Simulation summary

amorphous InGaZnO4 (cooled at 3 K/ps), O atom (bonded to 2 In and 1 Ga at 1.83 to 2.12 Å), defect-free, quenched sample 7 by DFT (r2SCAN) (remark: such values missed their lab check; a learned potential made the glass) -> C_Q(¹⁷O) 5.26 MHz, asymmetry parameter η of the electric field gradient tensor 0.22
amorphous In-Ga-Zn oxide (In:Ga:Zn = 4:1:1), O atom (bonded to 2 In, 1 Ga and 1 Zn; 3.51 Å from the defect) at interstitial H (charge -1; as a hydroxyl; nearest metals In at 2.3 Å, Zn at 2.4 Å, In at 2.6 Å, In at 2.7 Å and In at 3.4 Å) by DFT (r2SCAN) (remark: such values missed their lab check; a learned potential made the glass; it may ionize in a larger cell; metals trap two of the electrons, and in HSE06 such forms are almost never as stable as charge +1; includes a lasting rearrangement of the glass) -> C_Q(¹⁷O) 3.07 MHz, asymmetry parameter η of the electric field gradient tensor 0.77
amorphous In-Zn oxide (In:Zn = 2:1), O atom (bonded to 3 In and 1 Zn; 3.76 Å from the defect) at an O vacancy (charge +2; the missing O was bonded to 3 In and 1 Zn; nearest metals In at 2.1 Å, In at 2.2 Å, Zn at 2.3 Å, In at 2.7 Å and Zn at 3.2 Å) by HSE06 on r2SCAN geometries (remark: such values missed their lab check; a learned potential made the glass; includes a lasting rearrangement of the glass; the sign means little, as η is near 1) -> C_Q(¹⁷O) 1.99 MHz
amorphous gallium-zinc oxide (1:1 Ga:Zn), O atom (bonded to 1 Ga and 3 Zn; 2.81 Å from the defect) at an O vacancy holding one H (charge -1; as H on metal; the missing O was bonded to 2 Ga and 2 Zn; nearest metals Ga at 1.3 Å, Zn at 1.8 Å, Zn at 2.1 Å, Zn at 3.2 Å and Zn at 3.4 Å) by LAK on r2SCAN geometries (remark: such values missed their lab check; a learned potential made the glass; metals trap two of the electrons, and in HSE06 such forms are almost never as stable as charge +1) -> C_Q(¹⁷O) 2.41 MHz
amorphous-phase Ga2O3, O atom (bonded to 3 Ga; 3.70 Å from the defect) at an O vacancy (charge +2; the missing O was bonded to 3 Ga; nearest metals Ga at 2.0 Å, Ga at 2.1 Å, Ga at 2.7 Å, Ga at 3.0 Å and Ga at 3.0 Å) by HSE06 on r2SCAN geometries (remark: such values missed their lab check; a learned potential made the glass) -> C_Q(¹⁷O) 5.79 MHz
amorphous In-Ga-Zn oxide (In:Ga:Zn = 2:1:1), O atom (bonded to 2 In and 1 Ga; 1.78 Å from the defect) at interstitial H (charge +1; as a hydroxyl; nearest metals In at 2.4 Å, In at 2.5 Å, Ga at 2.6 Å, In at 2.8 Å and In at 3.0 Å) by HSE06 on r2SCAN geometries (remark: such values missed their lab check; a learned potential made the glass; the sign means little, as η is near 1) -> C_Q(¹⁷O) 3.64 MHz
amorphous indium-gallium oxide (1:1 In:Ga), O atom (bonded to 2 In and 2 Ga at 1.90 to 2.45 Å), defect-free, melt-quenched sample 2 by DFT (r2SCAN) (remark: such values missed their lab check; a learned potential made the glass) -> C_Q(¹⁷O) -3.11 MHz, asymmetry parameter η of the electric field gradient tensor 0.58
amorphous In-Ga-Zn oxide (In:Ga:Zn = 1:4:1), O atom (bonded to 2 In, 1 Ga and 1 Zn; to 1 In, 1 Ga and 1 Zn without the defect; 2.54 Å from the defect) at an O vacancy holding one H (charge -1; as H on metal; the missing O was bonded to 1 In and 2 Ga; nearest metals Ga at 1.5 Å, In at 1.6 Å, Ga at 2.3 Å, Ga at 3.3 Å and Zn at 3.6 Å) by HSE06 on r2SCAN geometries (remark: such values missed their lab check; a learned potential made the glass; metals trap two of the electrons, and in HSE06 such forms are almost never as stable as charge +1) -> C_Q(¹⁷O) -4.18 MHz
amorphous In-Ga-Zn-O (In:Ga:Zn = 1:3:2), O atom (bonded to 1 In, 1 Ga and 2 Zn; 2.91 Å from the defect) at interstitial H (charge -1; as a hydroxyl; nearest metals Ga at 2.4 Å, Zn at 2.7 Å, Ga at 2.9 Å, In at 3.1 Å and In at 3.2 Å) by LAK on r2SCAN geometries (remark: such values missed their lab check; a learned potential made the glass; metals trap two of the electrons, and in HSE06 such forms are almost never as stable as charge +1; includes a lasting rearrangement of the glass) -> C_Q(¹⁷O) -2.36 MHz
amorphous In-Ga-Zn-O (In:Ga:Zn = 5:1:3), O atom (bonded to 2 In and 1 Zn; 3.50 Å from the defect) at interstitial H (charge -1; as a hydroxyl; nearest metals Zn at 2.7 Å, In at 2.8 Å, In at 2.8 Å, In at 2.8 Å and Zn at 2.9 Å) by DFT (r2SCAN) (remark: such values missed their lab check; a learned potential made the glass; it may ionize in a larger cell; metals trap two of the electrons, and in HSE06 such forms are almost never as stable as charge +1; includes a lasting rearrangement of the glass) -> C_Q(¹⁷O) 5.16 MHz, asymmetry parameter η of the electric field gradient tensor 0.35
amorphous In-Ga oxide (In:Ga = 1:5), O atom (bonded to 1 In and 2 Ga; 2.83 Å from the defect) at an O vacancy holding one H (charge +1; as H on metal; the missing O was bonded to 3 Ga; nearest metals Ga at 1.8 Å, Ga at 1.8 Å, Ga at 2.2 Å, Ga at 3.5 Å and Ga at 3.9 Å) by HSE06 on r2SCAN geometries (remark: such values missed their lab check; a learned potential made the glass) -> C_Q(¹⁷O) 5.17 MHz
amorphous In-Ga-Zn oxide (In:Ga:Zn = 3:1:2), O atom (neighbours Zn at 1.94 Å (which has 5 O), In at 2.00 Å (5 O), In at 2.08 Å (5 O); 3.76 Å from the defect) at interstitial H (charge -1; as H on metal; nearest metals In at 1.7 Å, Zn at 2.4 Å, Zn at 2.4 Å, Zn at 2.5 Å and In at 2.8 Å) by HSE06 on r2SCAN geometries (remark: such values missed their lab check; a learned potential made the glass; usually not the lowest form at this charge; the sign means little, as η is near 1) -> C_Q(¹⁷O) 4.22 MHz, asymmetry parameter η of the electric field gradient tensor 0.87